crystal & space group & case & method & remark & result \\
\hline
Nb$_4$V$_2$CN & P$\bar{3}$m1, #164 & - & DFT-r2SCAN & - & density of states within about 0.2 eV of the Fermi energy 0.597 states/eV per atom; spin polarization near the Fermi level 30.87 %; largest single-site spin moment (m$_{max}$) 1.873 μ_B \\
BeZnCd$_4$Se$_6$ & Cm, #8 & - & PET-OMAD-S (machine-learned potential) & - & formation energy -0.61 eV atom⁻¹ \\
KSeO$_4$ & P$\bar{1}$, #2 & - & MACE-MPA-0 (machine-learned potential) & - & formation energy -1.12 eV atom⁻¹ \\
HgInPSe & R3m, #160 & - & DFT-PBEsol & - & atomic volume 27.0 Å3/atom \\
AuCuAl$_2$Se$_4$ & I$\bar{4}$, #82 & - & PBEsol+D3(BJ) & - & atomic volume 22.0 Å3/atom \\
Ga$_5$PAs$_2$Sb$_2$ & Imm2, #44 & - & PET-OMat-S (machine-learned potential) & - & atomic volume 25.5 Å3/atom \\
Sc$_2$BiGaO & P4/mmm, #123 & - & DFT-PBEsol & - & density of states within about 0.4 eV of the Fermi energy 0.667 states/eV per atom; maximum zone-centre phonon frequency ω$_{max}$ of the modelled cell 465.6 cm⁻¹ \\
B2NP & P3m1 & +3% biaxial strain in the (11-20) plane & DFT-PBEsol & - & strain-induced change in total energy 26.54 meV atom⁻¹; ⟨σ$_∥$⟩ (tension positive) 15.20 GPa \\
MnSnS$_4$ & P2/m, #10 & - & r2SCAN+rVV10 & - & atomic volume 20.7 Å3/atom \\
SnCl$_3$Br & Pmn2$_1$, #31 & - & HSE06+D3 & - & calculated lowest direct bandgap 4.606 eV \\
ZrTiMo$_2$Si$_4$ & Pm, #6 & - & r2SCAN+rVV10 & - & density of states within about 0.2 eV of the Fermi energy 0.493 states/eV per atom \\
YSn$_2$N$_3$ & P$\bar{3}$m1, #164 & - & HISS & - & atomic volume 14.1 Å3/atom \\
KCuO & I4/mmm, #139 & +3% equibiaxial strain in (001) & DD-r2SCANH & - & calculated lowest direct bandgap 3.931 eV \\
Cd4Hg4S7Se & P3m1 & - & DFT-PBEsol & - & lowest zone-center optical phonon frequency (negative if imaginary) 15.35 cm⁻¹ \\
Sr4GeTeI2 & P2/m & - & HISS & doubtful & m$_h$* (harmonic average over directions) 0.490 mₑ \\
SnGe3C2 & P3m1 & at 2.5 GPa & DFT-HSE06 & - & lowest zone-center optical phonon frequency (negative if imaginary) 64.86 cm⁻¹ \\